1. Ba-Mg-Ga compound BaMg9Ga3 [C2/m, #12]: r2SCAN meta-GGA average QTAIM charge of Ba 0.95 e, average QTAIM charge of Mg 0.97 e, average QTAIM charge of Ga -2.92 e
2. CoSCl [Pmmn, #59]: r2SCAN+rVV10 average QTAIM charge of Co 0.90 e, average QTAIM charge of S -0.44 e, average QTAIM charge of Cl -0.46 e
3. Co2GaAl [P4/mmm]: r2SCAN meta-GGA average QTAIM charge of Co -1.13 e, average QTAIM charge of Ga 0.25 e, average QTAIM charge of Al 2.02 e
4. Ta-V-Pt compound Ta2VPt3 [Pmma, #51]: r2SCAN meta-GGA average QTAIM charge of Ta 1.23 e, average QTAIM charge of V 1.11 e, average QTAIM charge of Pt -1.19 e
5. thallium tin selenide Tl4SnSe4 [P2_1/c, #14]: r2SCAN+rVV10 average QTAIM charge of Tl 0.53 e, average QTAIM charge of Sn 1.25 e, average QTAIM charge of Se -0.84 e
6. Rh-Ir-Cu compound Rh4Ir3Cu [C2/m, #12]: r2SCAN meta-GGA average QTAIM charge of Rh 0.03 e, average QTAIM charge of Ir -0.13 e, average QTAIM charge of Cu 0.27 e
7. V2Rh3Ge [Cmmm]: r2SCAN meta-GGA average QTAIM charge of V 1.11 e, average QTAIM charge of Rh -0.83 e, average QTAIM charge of Ge 0.25 e
8. potassium terbium copper sulfide KTb2CuS4 [Cmcm, #63]: r2SCAN meta-GGA average QTAIM charge of K 0.83 e, average QTAIM charge of Tb 1.94 e, average QTAIM charge of Cu 0.44 e, average QTAIM charge of S -1.29 e